Computed values

Formula & Space group & Case & Method & Remark & Result \\
\hline
Ga$_{11}$GeSe$_6$S$_6$ & P3 & dopants on mutually distant sites & r²SCAN+D3(BJ) & - & closest separation of the Ge atom pair 4.833 Å \\
CuCo$_3$ & P$\bar{6}$m2 & $\mathrm{Pd_{Cu}}$ defect, 25% Pd-doped & r2SCAN meta-GGA & - & a-axis length 2.504 Å; lattice parameter c 16.50 Å; mean dopant–neighbour distance over the 12 closest atoms 2.583 Å; volume change per atom 2.492 % \\
Heusler SnNiRh$_2$ & - & $\mathrm{Fe_{Ni}}$ defect, 1-in-8 replacement & PBEsol+DMFT & - & max. long-lived d moment (PM state) 2.967 μB; instantaneous d-shell moment (maximum over sites) 3.084 μB \\
Al$_2$Ti & Cmmm & vanadium dopant on a Ti site, 1-in-12 replacement & r2SCAN meta-GGA & - & a-axis length 3.907 Å; lattice constant b 12.07 Å; lattice parameter c 3.969 Å; mean dopant–neighbour distance over the 12 closest atoms 2.794 Å; volume change per atom -0.753 % \\
Au$_3$RbSi & R3m & - & TASK & doubtful: the gap is so narrow that the bands may be inverted & hole eff. mass (directional harmonic avg.) 0.285 m₀ \\
D03-ordered triiron aluminide & - & - & PBEsol+DMFT & - & max. long-lived d moment (PM state) 2.206 μB; instantaneous d-shell moment (maximum over sites) 2.536 μB \\
AlIn$_5$ & Cmmm & (100)-oriented surface, 10.1 Å thick film & r2SCAN meta-GGA & - & average nearest-neighbor distance 3.083 Å; vertical distance between the film's topmost and bottommost nuclei 7.645 Å; minimum atomic pair distance r$_{min}$ 3.015 Å \\
CaSrGe & F$\bar{4}$3m & (110)-oriented surface, 10.4 Å thick film & PET-OMat-S+D3(BJ) (machine-learned potential) & - & surface energy γ 0.7 J/m² \\
ZnNi$_4$U & F$\bar{4}$3m & $\mathrm{Cu_{Zn}}$ defect, 1-in-4 replacement & r2SCAN meta-GGA & - & density of states within about 0.4 eV of the Fermi energy 1.165 states/eV per atom \\
Ti2PBi & P63/mmc & (11-20) surface, 9.1 Å film & DFT (PBEsol) & - & density of states within about 0.2 eV of the Fermi energy 0.710 states/eV per atom \\
CoIr$_2$ & C2/m & (100)-oriented surface, 9.3 Å thick film & DFT (PBEsol) & - & magnetic moment per atom 0.6 μB per atom \\
NiRh$_2$Se$_6$ & P$\bar{1}$ & - & DFT (PBEsol) & - & calculated bandgap energy 0.0 eV \\